Compound; Case; Method; Remark; Result
aminated monoclinic HfO2(001), with 3.8 bridging NH2 and 3.8 bridging OH per nm²; reaction MoF6 → MoF5* + F*, 1.06 nm² cell; rev-vdW-DF2//r2SCAN+rVV10; "not checked against measurements; other bonds change too; the slab has a lower form"; reaction energy from the separated reactants to the adsorbed products -1.62 eV
amorphous Si3N4 with 4.3 NH2 and 4.3 NH per nm²; bis(N,N'-diisopropylacetamidinato)manganese adsorbed, 2.33 nm² cell; rev-vdW-DF2//r2SCAN+rVV10; "not checked against measurements; one patch of a glass that a learned potential made; the adsorbed molecule has a nearly broken bond; the slab has a lower form"; non-dissociative adsorption energy (negative if bound) -0.99 eV